| compound | space group | method | ε_2^inter(0.5 eV) | ε_2^inter(0.75 eV) | ε_2^inter(1 eV) | ε_2^inter(1.25 eV) | ε_2^inter(1.5 eV) | ε_2^inter(2 eV) |
|---|---|---|---|---|---|---|---|---|
| VFe6Sn | P4/mmm | r²SCAN | 54 | 50 | 45 | 31 | 27 | 22 |